First-principles data

* W (Im-3m), suspended (100)-oriented film, 0.63 nm in thickness,, 4 atomic layers, 300 K, current along [001]: RPBE on rescaled r²SCAN geometries (remark: not checked against measurements; functionals differ widely on its moments) Sharvin conductance per unit width 8.87 G₀/nm, ballistic conductance normalised to cross-sectional area 1.07 ×10¹⁵ S/m², area-normalized ballistic conductance relative to bulk 1.19, relative conductivity σ/σ_bulk (constant-τ approximation, same τ for both) 0.543
* CoAl (Pm-3m), free-standing 1.2 nm thick (110) film, 6 atomic layers, with 8.9 F atoms/nm² adsorbed in an ordered layer on the top face, 300 K, current along [001]: PBEsol (remark: not checked against measurements) Sharvin conductance per unit width 9.15 G₀/nm, ballistic conductance normalised to cross-sectional area 0.592 ×10¹⁵ S/m², area-normalized ballistic conductance relative to bulk 1.22, relative conductivity σ/σ_bulk (constant-τ approximation, same τ for both) 0.780, G_bal/G_bal,clean along the same crystal direction 0.883